DFT results

gas-phase dissociative ionization e⁻ + Zr(CH2tBu)Cl3 → ZrCl3 + CH2tBu⁺ (rearranged) + 2 e⁻ by r²SCAN-D4//ωB97X-D3(BJ) (remark: not checked against measurements) → thermochemical threshold energy at 0 K 9.19 eV
gas-phase dissociative electron attachment e⁻ + TeH(vinyl) → Te(vinyl) + H⁻ by PBE0-D3(BJ)//ωB97X-D3(BJ) (remark: not checked against measurements) → thermochemical threshold energy at 0 K 2.00 eV
gas-phase ion-pair formation e⁻ + FeCp(SiH3)(CO)2 → Fe(SiH3)(CO)2⁺ + Cp⁻ + e⁻ by r²SCAN-D4//ωB97X-D3(BJ) (remark: not checked against measurements; the double hybrid and the other functionals disagree) → thermochemical threshold energy at 0 K 10.26 eV
gas-phase dissociative ionization e⁻ + OiPr → Me2CO + H⁺ + 2 e⁻, parent molecule: isopropoxyl radical by B2GP-PLYP-D3(BJ)//ωB97X-D3(BJ) (remark: not checked against measurements) → thermochemical threshold energy at 0 K 13.95 eV